DFT results

At the r²SCAN+rVV10 level, a neutral vacancy on the lithium sublattice (V_Li) in Li2MnI5 (Cm, monoclinic) (pure-element reservoirs, 32-atom supercell) (remark: doubtful: it includes the strain energy of another functional's geometry) shows a formation energy E_f of 3.39 eV.